Calculations on the O/Cu(111) adsorption system with PET-MAD (a learned potential) yield a O adsorption energy at 1/4 ML of -2.70 eV, a O adsorption energy from 1/4 to 1/2 ML of -1.31 eV, a O adsorption energy from 1/2 to 1 ML of 0.429 eV and a upright O vibration at 1/4 ML of 475 cm⁻¹.
Calculations on a Σ17(410) grain boundary in Cu with S for its roomy atom with r2SCAN (on a learned potential's structure) yield a specific resistance of 0.7585 fΩ m².
Calculations on O/Ru(0001) (4 L O2 at 400 K) with kinetic Monte Carlo on the mean of r2SCAN and BEEF-vdW yield an oxygen coverage of 0.31 ML.
With PET-MAD (a learned potential), we obtain for the hop of one calcium atom along the Si¹⁺–O–Si⁴⁺ linkage at the interface of (110)-oriented silicon with SiO2 (model C, crossing path 10, Si–O–Si angle of 135°) a formation energy relative to the atom in crystalline Si of -3.80 eV and a migration barrier of 0.164 eV.